DFT results

- C15 NdPt2, (111) surface plane, outermost layer half a layer of Pt, subsurface Nd: r2SCAN WF 3.3 eV
- WC-type MoP, S as a dilute alloying solute: r2SCAN (remark: it replaces P; with a chemical potential of -1.42 eV for the replaced atom) solution energy referenced to the solute's elemental chemical potential -0.87 eV
- Rh3Si4 (space group Pnma), (100) surface, ending in Rh over Si: r2SCAN shift of the outer Rh atoms toward the vacuum, relative to the slab midplane -0.12 Å
- Hf2 Mg1 O5 (space group Cmcm), (100) surface plane, outermost layer Hf2 Mg1 O5, subsurface Hf2 Mg1 O5: r2SCAN E_surf 1.1 J m⁻²